Relaxed structures from a DFT study of Na on Zn's site next to Si on Zn's site in ZnO (P63mc)

They can include metastable forms and reference structures, such as a clean host or a free molecule. Learned potentials proposed many of the starting structures, and made any amorphous part.

A periodic cell (NaO70SiZn68, charge +1), relaxed in HSE06:
140
Lattice="0 11.2562 -5.221 8.1234 -8.4421 -5.221 -8.1234 -8.4421 -5.221" pbc="T T T"
O 0 -9.389 -13.67
O -0.003 -3.739 -13.675
Zn -1.619 -4.697 -13.062
Zn -3.252 -1.89 -13.074
Zn 0.013 -1.874 -13.067
Zn 3.261 -1.87 -13.051
Zn -0.004 -7.503 -13.045
Zn 1.61 -4.691 -13.04
O -0.012 -13.1 -11.065
O -1.624 -10.318 -11.06
O 1.641 -10.321 -11.069
O -3.257 -7.491 -11.068
O 3.29 -7.512 -11.083
O -1.617 -4.69 -11.066
O -3.233 -1.884 -11.083
O 3.249 -1.882 -11.071
O -0.014 -1.837 -11.073
O 1.584 0.932 -11.074
O 4.824 0.93 -11.067
O -0.008 -7.517 -11.033
O 1.627 -4.661 -11.044
O -4.458 0.992 -11.038
O -1.798 1.096 -10.971
Zn -0.007 -14.998 -10.452
Zn 1.638 -12.207 -10.463
Zn 1.635 -6.561 -10.495
Zn -3.249 -3.774 -10.458
Si -3.192 1.848 -10.459
Na -6.502 1.853 -10.481
Zn -1.631 -12.191 -10.437
Zn 0.011 -9.391 -10.447
Zn -1.624 -6.567 -10.446
Zn 3.264 -3.755 -10.442
Zn -0.001 -3.738 -10.449
Zn -4.835 -0.968 -10.44
Zn -1.635 -0.982 -10.439
Zn 1.638 -0.944 -10.44
Zn 4.88 -0.939 -10.443
Zn 0.05 1.925 -10.429
Zn 3.229 1.875 -10.445
Zn 6.482 1.856 -10.45
O -3.221 1.863 -8.793
O 1.638 -12.202 -8.471
O -3.237 -9.379 -8.487
O 3.251 -9.381 -8.46
O -4.852 -6.572 -8.456
O 1.635 -6.564 -8.489
O -6.494 -3.753 -8.457
O -3.249 -3.751 -8.473
O 3.261 -3.751 -8.459
O 6.491 -3.761 -8.456
O -0.008 -3.747 -8.459
O -4.857 -0.934 -8.475
O -1.629 -0.929 -8.479
O 1.62 -0.936 -8.458
O 4.872 -0.939 -8.45
O 0 1.887 -8.467
O 3.234 1.878 -8.457
O 6.492 1.874 -8.453
O -4.861 4.682 -8.469
O -1.629 4.667 -8.483
O 1.623 4.702 -8.465
O 4.871 4.686 -8.456
O -1.626 -12.174 -8.424
O 0 -9.391 -8.435
O -1.637 -6.579 -8.432
O 4.875 -6.561 -8.446
O -6.493 1.881 -8.28
Zn -4.85 -10.307 -7.879
Zn -1.627 -10.304 -7.903
Zn -3.255 -7.522 -7.898
Zn 0.024 -7.495 -7.87
Zn -1.629 -4.688 -7.851
Zn 1.631 -4.691 -7.86
Zn -1.58 0.918 -7.853
Zn -3.251 3.785 -7.851
Zn 1.642 -10.331 -7.845
Zn 4.884 -10.313 -7.824
Zn 3.248 -7.505 -7.838
Zn -4.872 -4.692 -7.839
Zn 4.874 -4.69 -7.807
Zn -6.504 -1.878 -7.835
Zn -3.247 -1.891 -7.831
Zn 0.008 -1.879 -7.831
Zn 3.248 -1.878 -7.832
Zn 6.499 -1.883 -7.834
Zn -4.93 0.905 -7.824
Zn 1.633 0.93 -7.82
Zn 4.871 0.943 -7.843
Zn 0.014 3.768 -7.824
Zn 3.245 3.753 -7.838
Zn -1.621 6.565 -7.825
Zn 1.611 6.578 -7.834
O 0.004 -7.5 -5.872
O 3.236 -7.507 -5.851
O -6.504 -7.335 -5.92
O -4.829 -4.698 -5.852
O -1.646 -4.737 -5.861
O 1.62 -4.685 -5.868
O -3.24 -1.879 -5.861
O -0.009 -1.876 -5.851
O -1.639 0.955 -5.907
O -3.253 3.713 -5.899
O 0.006 3.764 -5.854
O -1.652 6.512 -5.852
O -0.173 9.268 -5.921
O -3.221 -7.833 -5.767
O 6.489 -7.507 -5.84
O 4.865 -4.689 -5.82
O 3.235 -1.874 -5.838
O 1.614 0.93 -5.837
O 3.237 3.759 -5.85
O 1.651 6.611 -5.843
Zn 4.87 -0.931 -5.274
Zn -1.581 -6.574 -5.22
Zn 4.87 -6.579 -5.224
Zn -4.949 -6.542 -5.203
Zn 1.637 -6.546 -5.23
Zn -0.012 -3.762 -5.249
Zn 3.236 -3.751 -5.22
Zn -3.233 -3.741 -5.211
Zn -4.862 -0.944 -5.218
Zn -1.629 -0.922 -5.237
Zn 1.612 -0.944 -5.197
Zn -3.243 1.869 -5.19
Zn -0.009 1.886 -5.236
Zn 3.238 1.883 -5.231
Zn -1.638 4.661 -5.214
Zn 1.623 4.714 -5.221
Zn -0.04 7.491 -5.219
O -0.009 -3.779 -3.276
O -1.64 -0.921 -3.271
O -0.021 1.884 -3.268
O -3.24 -3.752 -3.235
O 3.248 -3.737 -3.215
O 1.634 -0.953 -3.195
Zn -0.038 -1.897 -2.617
Zn -1.621 0.935 -2.597
Zn 1.604 0.958 -2.62
Zn -0.003 3.748 -2.607

A periodic cell (NaO70SiZn68, charge +1), relaxed in DD-r2SCAN (23.1% exact exchange):
140
Lattice="0 11.1744 -5.1763 8.0644 -8.3808 -5.1763 -8.0644 -8.3808 -5.1763" pbc="T T T"
O -0.005 -3.712 -13.553
O -0.001 -9.323 -13.547
Zn -3.23 -1.877 -12.962
Zn 0.015 -1.859 -12.956
Zn -0.004 -7.449 -12.934
Zn -1.608 -4.663 -12.949
Zn 1.6 -4.654 -12.933
Zn 3.239 -1.86 -12.94
O -0.013 -13.007 -10.963
O -1.614 -10.243 -10.957
O 1.631 -10.249 -10.971
O 3.267 -7.457 -10.987
O -3.236 -7.436 -10.968
O -1.606 -4.655 -10.967
O 1.616 -4.625 -10.951
O -3.211 -1.866 -10.986
O 3.228 -1.87 -10.974
O -0.012 -1.822 -10.976
O 1.572 0.923 -10.979
O 4.787 0.924 -10.968
O -0.008 -7.463 -10.937
O -4.431 0.985 -10.942
O -1.786 1.089 -10.876
Zn -0.007 -14.891 -10.358
Zn 1.63 -12.122 -10.374
Zn 0.013 -9.325 -10.356
Zn -1.612 -6.519 -10.356
Zn 1.624 -6.512 -10.409
Zn -3.228 -3.743 -10.371
Zn 0 -3.708 -10.362
Zn 3.242 -3.728 -10.351
Zn -4.806 -0.957 -10.354
Zn -1.622 -0.966 -10.356
Zn 1.63 -0.939 -10.35
Zn 4.846 -0.932 -10.351
Na -6.459 1.834 -10.397
Si -3.173 1.836 -10.368
Zn 6.432 1.843 -10.355
Zn 3.203 1.861 -10.353
Zn -1.62 -12.103 -10.341
Zn 0.048 1.909 -10.343
O -3.2 1.85 -8.711
O 1.629 -12.115 -8.397
O -3.216 -9.31 -8.406
O 0.001 -9.323 -8.359
O 3.229 -9.312 -8.385
O -4.82 -6.524 -8.38
O -1.626 -6.531 -8.357
O 1.624 -6.515 -8.418
O 4.84 -6.513 -8.364
O -6.449 -3.724 -8.381
O -3.228 -3.723 -8.401
O -0.008 -3.717 -8.387
O 3.238 -3.723 -8.383
O 6.442 -3.734 -8.377
O -4.822 -0.925 -8.403
O -1.62 -0.918 -8.408
O 1.608 -0.929 -8.383
O 4.836 -0.933 -8.373
O -0.004 1.873 -8.394
O 3.207 1.864 -8.381
O 6.443 1.86 -8.375
O -4.822 4.646 -8.396
O -1.621 4.63 -8.411
O 1.608 4.667 -8.392
O 4.834 4.65 -8.379
O -1.615 -12.085 -8.345
O -6.444 1.867 -8.211
Zn 1.632 -10.258 -7.779
Zn -4.819 -10.233 -7.807
Zn -1.614 -10.228 -7.829
Zn 4.849 -10.238 -7.754
Zn -3.233 -7.464 -7.827
Zn 3.223 -7.45 -7.768
Zn 0.025 -7.44 -7.805
Zn -4.838 -4.657 -7.772
Zn -1.618 -4.652 -7.788
Zn 1.618 -4.656 -7.795
Zn -6.453 -1.861 -7.767
Zn -3.224 -1.876 -7.768
Zn 0.004 -1.863 -7.766
Zn 3.223 -1.863 -7.761
Zn 6.45 -1.87 -7.761
Zn -4.885 0.904 -7.759
Zn -1.574 0.915 -7.783
Zn 1.616 0.924 -7.752
Zn 4.832 0.936 -7.772
Zn 0.011 3.74 -7.757
Zn 3.218 3.726 -7.77
Zn -3.227 3.751 -7.778
Zn -1.61 6.514 -7.758
Zn 1.595 6.529 -7.768
Zn 4.837 -4.655 -7.733
O -6.454 -7.284 -5.865
O -1.629 0.951 -5.852
O -0.178 9.197 -5.868
O 3.209 -7.453 -5.797
O 6.441 -7.453 -5.783
O 0 -7.446 -5.822
O -4.79 -4.666 -5.8
O -1.637 -4.701 -5.813
O 1.606 -4.65 -5.818
O 4.827 -4.654 -5.762
O -3.217 -1.863 -5.811
O -0.012 -1.861 -5.8
O 3.21 -1.86 -5.783
O 1.599 0.923 -5.784
O -3.23 3.683 -5.842
O 0.004 3.737 -5.801
O 3.21 3.733 -5.797
O -1.642 6.461 -5.799
O 1.634 6.562 -5.791
O -3.201 -7.77 -5.716
Zn -4.898 -6.501 -5.163
Zn -1.576 -6.524 -5.18
Zn 1.619 -6.499 -5.187
Zn 4.831 -6.532 -5.177
Zn -3.209 -3.71 -5.166
Zn -0.016 -3.734 -5.208
Zn 3.208 -3.724 -5.173
Zn -4.826 -0.936 -5.173
Zn -1.618 -0.913 -5.192
Zn 1.597 -0.937 -5.151
Zn 4.833 -0.924 -5.223
Zn -0.011 1.873 -5.19
Zn 3.212 1.87 -5.185
Zn -1.628 4.624 -5.163
Zn 1.608 4.681 -5.174
Zn -0.042 7.432 -5.169
Zn -3.221 1.854 -5.136
O -0.012 -3.753 -3.249
O -3.215 -3.724 -3.205
O 3.221 -3.71 -3.183
O -1.629 -0.913 -3.241
O 1.618 -0.947 -3.164
O -0.023 1.871 -3.236
Zn -0.04 -1.885 -2.597
Zn -1.609 0.927 -2.57
Zn 1.589 0.949 -2.598
Zn -0.003 3.721 -2.58
